DFT results

| crystal | symmetry | system | theory | remark | isotropic ⁵⁷Fe hyperfine coupling constant A_iso [MHz] | iron-57 axial hyperfine constant (A∥ − A_iso)/2 [MHz] |
|---|---|---|---|---|---|---|
| MgO (magnesium oxide) | - | Fe_Mg defect, charge +1, spin 5/2, about Oh symmetry, nucleus: Fe with 6 O at 2.05 Å, part of the defect and with the most spin | r²SCAN on HSE06 geometries | transition-metal guests' couplings missed their lab check; the orbital term is left out, and may be large | -16.6 | 0.00 |
| ordered Hf₀.₅Zr₀.₅O₂ | Pc | Fe_Hf defect, polar orthorhombic phase, Hf and Zr in alternate (001) planes, charge +1, spin 5/2, about C1 symmetry, nucleus: Fe with 6 O at 1.86 to 2.16 Å, part of the defect and with the most spin | PBEsol on HSE06 geometries | transition-metal guests' couplings missed their lab check; a lower, rearranged state exists; not a gapped ground state in this method; the orbital term is left out, and may be large | -10.4 | 2.93 |
| GaN (gallium nitride) | - | (Beᵢ–Fe_Ga) defect complex, charge +1, spin 2, about Cs symmetry, nucleus: Fe with 4 N at 1.93 to 2.19 Å and 1 Be at 2.24 Å, part of the defect and with the most spin | DD-PBE0 on HSE06 geometries | transition-metal guests' couplings missed their lab check; the orbital term is left out, and may be large | -5.77 | 5.46 |